Formula  Case  Theory  Remark  Vertical level above valence band of β-Ga2O3 (charge +1 to 0) [eV]  E(q = 0, geometry of q = +1) − E(q = 0, relaxed geometry) [eV]  Vertical level above valence band of β-Ga2O3 (charge 0 to +1) [eV]  E(q = +1, geometry of q = 0) − E(q = +1, relaxed geometry) [eV]  ΔQ (+1/0) [amu^½ Å]
missing O atom near the interface of noncrystalline SiO2 with the β-Ga2O3(-201) surface  6.1 Å from interface 1 on the β-Ga2O3 side, 4-fold Ga-coordinated site  DFT-HSE06  one site in one model; a metastable level; this method missed its lab check; includes rebonding  4.50  1.70  1.44  1.37  10.5